crystal; space group; system; method; remark; result
CHC(O)CCO(ads) → CHC(C)O(ads) + CO(ads) on Ir(100); -; -; harmonic transition-state theory on r²SCAN+rVV10//rev-vdW-DF2; the same calculation in rev-vdW-DF2 missed its lab check on barriers; "log10 of the forward rate constant in s⁻¹ (200 °C) 9.5; log10 of the forward rate constant in s⁻¹ (300 °C) 10.2; log10 of the forward rate constant in s⁻¹ (400 °C) 10.7; log10 of the backward rate constant in s⁻¹ (300 °C, per site at unit coverages) 1.2"
CH2C(OH)CHCO* on Rh(100); -; -; optB88-vdW//rev-vdW-DF2; the same calculation in rev-vdW-DF2 missed its lab check; "adsorption energy (negative if bound) -3.36 eV; formation energy (against CH4(g), H2O(g) and H2(g)) 3.54 eV"
silicon replacing Hf at the (100) twin boundary in monoclinic HfO2; -; q = 0, boundary area per solute 1.10 nm²; DFT (PBEsol); not checked against measurements; segregation energy from a substitutional site in bulk HfO2 (negative if bound) (most stable site) 0.10 eV
pristine Ru(0001); -; Al atom (bonded to C and 2 Cl, and to 3 Ru of the surface) of intact adsorbed AlMeCl2, θ = 0.99 nm⁻²; RPBE ΔSCF on r²SCAN+rVV10 geometries; "not checked against measurements; at best metastable, as a reacted form is lower"; core-level Al 2p3/2 binding-energy shift (relative to Al bonded to C and 2 Cl in gaseous AlMeCl2, after adding the adsorbate-free surface's work function) -3.43 eV
anatase-phase TiO2 with 1 Y substituted for Ti and 1 Li inserted interstitially in a cell of 16 formula units; -; lowest in energy of the arrangements tried, cell shape and volume relaxed, space group P1; r²SCAN+rVV10; not checked against measurements; "effective coordination number of Ti 5.8; largest displacement of Ti from its ideal site 0.16 Å; largest displacement of O from its ideal site 0.33 Å; mean bond length of Li 1.943 Å; shortest bond of Li 1.906 Å; effective coordination number of Li 4.6"
amorphous ternary oxide containing gallium and zinc in a mole ratio of 5 to 1; -; "O atom (bonded to 2 Ga and 1 Zn; 2.79 Å from the defect) at an O vacancy (charge 0; the missing O was bonded to 3 Ga; nearest metals Ga at 1.3 Å, Ga at 1.4 Å, Ga at 3.0 Å, Ga at 3.2 Å and Ga at 3.5 Å)"; r2SCAN meta-GGA; "such values missed their lab check; a learned potential made the glass; includes a lasting rearrangement of the glass"; "quadrupole coupling C_Q of ¹⁷O -5.64 MHz; field-gradient asymmetry η 0.52"
SiH2I adsorbed on Ni/Si-terminated NiSi(111) precovered with 1.9 Me-amd per nm²; -; 1.54 nm² cell, Me-amd: N,N'-dimethylacetamidinate; r²SCAN+rVV10//rev-vdW-DF2; "the same calculation in rev-vdW-DF2 missed its lab check on clean surfaces; the layer rearranges into a higher form than its reference, and a lower one may exist; the search may have missed a lower arrangement of the layer; the clean surface's cell may differ in width"; change in adsorption energy from the clean surface (positive if weaker) -0.03 eV
amorphous ternary oxide containing indium and zinc in a mole ratio of 1 to 1; -; "O atom (bonded to 1 In and 3 Zn; 2.92 Å from the defect) at interstitial H (charge -1; as H on metal; nearest metals Zn at 1.7 Å, Zn at 1.8 Å, Zn at 2.8 Å, Zn at 3.1 Å and In at 3.5 Å)"; r2SCAN meta-GGA; "not checked against measurements; a learned potential made the glass; usually not the lowest form at this charge; without the cell's charged background, about 0.2 eV higher per unit of positive charge; with the core hole its sign may differ"; "initial-state O 1s binding-energy shift (relative to its element's mean in the defect-free film) 0.21 eV; initial-state O 1s binding-energy shift (relative to the same atom without the defect) -0.05 eV"
second transition state in the aqueous cleavage of the Si-H bond of Si(GeH3)3-H (a cluster model of SiGe) by NH2O⁻; -; "3 further explicit waters, etchant at 1 mol/L, associative path; at this point: Si-H breaks and H transfer"; B3LYP-D4/C-PCM; -; "Si-H distance (bond to the leaving group) 2.158 Å; magnitude of the imaginary frequency 447 cm-1"
beta-N4Si3; -; substitutional vanadium on the Si site, charge 0, spin 1/2, about Cs symmetry, nucleus: Si with 4 N at 1.71 to 1.74 Å, 2.96 Å from the atom with the most spin, mean of 2 alike; HSE06 hybrid DFT; the isotropic part lacks core polarization; "principal ²⁹Si hyperfine value (smallest in size) -18.6 MHz; principal ²⁹Si hyperfine value (middle in size) -18.9 MHz; principal ²⁹Si hyperfine value (largest in size) -23.7 MHz"
hydroxylated monoclinic ZrO2(-111), with 4.5 bridging OH per nm²; -; "surface O atom (bonded to 3 Zr, and to Hf of the adsorbate; 0.6 Å below the adsorbate-free surface's top heavy atom) beside intact adsorbed HfBr4, coverage 0.75 per nm²"; r²SCAN on r²SCAN+rVV10 geometries; a bond of the surface opens; "Bader charge of O (ground state) -1.37 e; Bader charge of O (with the core hole, counting its charge) -0.84 e"
polar orthorhombic (Pca21) HfO2 with N on 1.56% of the anion sites and F on 1.56% of the anion sites; -; stress-free, Hf32O62NF cell, uniform polarization reversal through the tetragonal structure; DFT-LDA; "the same calculation in r2SCAN+rVV10 missed its lab check; real films switch at far lower fields"; "intrinsic coercive field from the path's steepest slope (forward) 19.0 MV/cm; intrinsic coercive field from the path's steepest slope (backward) 17.8 MV/cm"
aqueous oxidation of the Si-H bond of Si(OSiH3)(SiH3)2-H (a cluster model of silicon's native oxide) by ClO⁻; -; reactants plus 3 explicit H2O, etchant conc. 1 M, multistep oxidative route; ωB97M-V/C-PCM//B3LYP-D4; "this method missed its lab check; the change with temperature is unreliable; only the oxidant's O transfer was searched, and its Cl transfer may be much faster"; log10 of the Eyring rate per bond in s⁻¹ (80 °C, 1 mol/L of etchant) 2.0
amorphous ternary oxide containing indium and zinc in a mole ratio of 1 to 5; -; 78 O atoms, defect-free, melt-quenched sample 5; LAK on r²SCAN geometries; "such values missed their lab check; a learned potential made the glass"; "mean size of the quadrupole coupling C_Q of ¹⁷O (over all) 2.24 MHz; mean size of the quadrupole coupling C_Q of ¹⁷O (over the 6 bonded to 3 metals) 3.28 MHz; mean size of the quadrupole coupling C_Q of ¹⁷O (over the 65 bonded to 4 metals) 2.22 MHz; mean size of the quadrupole coupling C_Q of ¹⁷O (over the 7 bonded to 5 metals) 1.56 MHz"
rutile SnO2; P42/mnm; Zn on Sn's site next to a vacancy of O, charge +1, spin 1/2, about Cs symmetry, nucleus: Zn with 4 O at 1.93 to 2.07 Å, part of the defect, 2.3 Å from the atom with the most spin; PBEsol on HSE06 geometries; -; "quadrupole coupling eQVzz/h of ⁶⁷Zn 24.5 MHz; net spin on the atom (in its Voronoi cell) -0.005 electrons"
F on O's site in amorphous InGaZnO4; -; charge +1, as a fluoride ion, with F bonded to Zn at 2.12 Å, Ga at 2.21 Å, In at 2.22 Å; r2SCAN meta-GGA; a learned potential made the glass; "highest harmonic wavenumber of the defect's atoms, with the host held 327 cm-1; Bader charge of that F -0.79 e"